Co3Fe2, slab model of the (0001) surface, about 8 Å thick ({111} on the underlying cubic axes), with Pd for the outermost Co; optB88-vdW; electron work function 4.36 eV
AlCuPt [#164]; PBEsol; formation energy -0.63 eV per atom
BaAs2 [Pc], Pb substituting for As (site 4 of 6), 1 in 24; r²SCAN+rVV10; substitution energy E_sub 1.04 eV
Ag3Ba4Ga [#25]; r2SCAN; cell parameter a 4.758 Å; cell length b 4.951 Å; unit-cell edge length c 12.29 Å
NbSiV(001) surface [#62], 3.9 Å film; HSE06 (remark: doubtful: it includes the strain energy of another functional's geometry); surface energy γ 3.03 J m⁻²
C7Hf2Ta2V3 [#166]; r²SCAN+SOC; electronic DOS in a window of about ±0.4 eV centered on the Fermi energy 0.410 states/eV per atom
EuRbS2 [#166]; r2SCAN; net spin moment 1.50 μB per atom
Sr2AgO2Br [R-3m], (11-20) surface, 6.0 Å film; HSE06; IP 4.72 eV
stannite-type CdCu2GeTe4, Mn_Cu, 1 in 8; r2SCAN; substitution energy E_sub -0.25 eV
CdMnNi6 [#123]; r2SCAN; electronic DOS in a window of about ±0.4 eV centered on the Fermi energy 0.776 states/eV per atom; near-EF spin polarization -48.30 %; maximum spin magnetic moment on a single atom 3.602 μB
TiW2 [#139]; PBEsol+DMFT; calculated bandgap 0.00 eV
IrLa3Pt2(100) surface [#12], 13.7 Å film; r2SCAN; ⟨dNN⟩ 2.867 Å; distance between the top and bottom atomic planes of the slab 12.10 Å; shortest interatomic distance 2.811 Å
Pt5Se6Te4 [P-1], Br substituting for Se (site 2 of 3), 1 in 12; PET-OMat-S (machine-learned potential) (remark: doubtful: it includes the strain energy of another functional's geometry); substitution energy E_sub 0.42 eV
Ga3InN2Sb2(010) surface [#8], 7.6 Å film; HSE06 (remark: doubtful: it includes the strain energy of another functional's geometry); surface energy γ 0.27 J m⁻²
BaIn3Sr2(101) surface [#123], 7.7 Å film; PBEsol; surface energy γ 0.69 J m⁻²
Ti4W(010) surface [#11], 6.9 Å film; HSE06; electronic DOS in a window of about ±0.2 eV centered on the Fermi energy 0.863 states/eV per atom
C4Mo3Ta3(110) surface [#99], 6.6 Å film; SG4; electronic DOS in a window of about ±0.2 eV centered on the Fermi energy 0.528 states/eV per atom
Ba2Bi2O2Te3(010) surface [#12], 8.7 Å film; PBEsol; electron affinity 3.23 eV
BaAu2BiSb [P4/nmm], (100) surface, 4.9 Å film; SOGGA; calculated bandgap 0.00 eV
Cu2GeSe3TeZn [#38]; PET-OMat-S (machine-learned potential); Debye temperature derived from elastic moduli 245.4 K
Sb2Se2SnTe3 [#1]; SCAN0 (remark: doubtful: it includes the strain energy of another functional's geometry); E_mix (ref. Sb2SnSe5 and Sb2SnTe5, both P1) -9.897 meV atom⁻¹
Nb3Au2 [I4/mmm], La substituting for Nb (next to 5 Au and 9 Nb), 1 in 15; r²SCAN+SOC; substitution energy E_sub 1.31 eV
NaBH4 [P42/nmc], (001) surface, 11.6 Å film; WC; IP 6.83 eV
Cd2SeTe2Zn(100) surface [#36], 13.2 Å film; PET-OMAD-S (machine-learned potential); surface energy γ 0.25 J m⁻²